Zr4MoIn3 in #123 by DFT-r2SCAN => theoretical VBM–CBM gap 0.00 eV
Ba2MgIn4Sn3 in #115 by DFT-r2SCAN => wavelength of the reflectance dip 520 nm, reflectance at the dip 58 %
MnRuP in #62, recoil-free γ-ray resonance absorption by ruthenium-99 by DFT-r2SCAN => Ru isomer shift δ (vs. Ru metal) -0.34 mm/s
Cs2ZnPb in #63 by DFT-r2SCAN => effective mass of electrons 0.20 m_e
Ti3NiIr2In2Ga in #38 by DFT-r2SCAN => real part of the relative permittivity at 633 nm 5.6, imaginary relative permittivity (2nk) at 633 nm 27
Cs3Hg2Br5Cl2 in #139 by r2SCAN+rVV10 => effective mass of electrons 0.37 m_e
NdRu3B2 in #191 by DFT-r2SCAN => shear modulus 109 GPa, elastic modulus 282 GPa, Poisson's ratio 0.29, theoretical density 9.68 g/cc, bulk modulus of elasticity 229 GPa, universal anisotropy 0.03
Mg12PdCu6 in Im-3 by DFT-r2SCAN => mean atoms-in-molecules (AIM) basin volume for Mg 7.6 Å^3, mean atoms-in-molecules (AIM) basin volume for Pd 59.5 Å^3, mean atoms-in-molecules (AIM) basin volume for Cu 30.5 Å^3
Sr2GaAsSe5 in Cmc21 by r2SCAN+rVV10 => formation energy -1.30 eV atom⁻¹
Ba4La2Ti3Nb2O18 in #166 by DFT-r2SCAN => mh* (ab plane) 2.8 m_e
MgRh4Zn2Si in #123 by DFT-r2SCAN => electronic density of states at the Fermi level N(EF) 0.27 per eV per atom
YMgPd4Ga2 in #166 by DFT-r2SCAN => wavelength of the reflectance dip 470 nm, reflectance at the dip 35 %